Simulation summary

According to LAK with a full core hole on r2SCAN geometries, the O atom (of those within 4 Å) whose 1s level changes most at an O vacancy (charge 0) in amorphous 1:2:1 indium-gallium-zinc oxide (remark: such values missed their lab check; a learned potential made the glass; some sites include a lasting rearrangement of the glass) has a 1σ(E_centroid) for O K-edge XAS over 32 sites of 0.26 eV, a mean O K-edge absorption centroid energy of the 7 O atoms bonded to 2 Ga and 1 Zn (window 528–548 eV, broadening 1 eV, energy scale calibrated to the measured peak of ZnO) of 538.73 eV, a mean O K-edge absorption centroid energy of the 3 O atoms bonded to 2 In and 1 Ga (window 528–548 eV, broadening 1 eV, energy scale calibrated to the measured peak of ZnO) of 538.35 eV, a mean O K-edge absorption centroid energy of the 4 O atoms bonded to 1 In and 2 Ga (window 528–548 eV, broadening 1 eV, energy scale calibrated to the measured peak of ZnO) of 538.62 eV, an O K-edge NEXAFS centroid position (528 to 548 eV, broadened by 1 eV, energy axis calibrated on the experimental ZnO peak, mean of the 9 absorbing sites with a first coordination shell of 1 In, 1 Ga and 1 Zn) of 538.57 eV and an O K-edge NEXAFS centroid position (528 to 548 eV, broadened by 1 eV, energy axis calibrated on the experimental ZnO peak, mean of the 3 absorbing sites with a first coordination shell of 1 In, 1 Ga and 2 Zn) of 538.63 eV.